First-principles data

With r2SCAN meta-GGA, we obtain for Y10Ge3Se7 (space group C2/m) an average partial charge on yttrium by Bader partitioning of 1.74 e, an average partial charge on germanium by Bader partitioning of -2.16 e and an average partial charge on selenium by Bader partitioning of -1.56 e.

Calculations on Mg5Bi (space group R32) with r2SCAN meta-GGA yield a L* of 93, an a* coordinate in CIELAB color space of 0.00, a CIELAB b* of 1 and a chroma (C*_ab) of 1.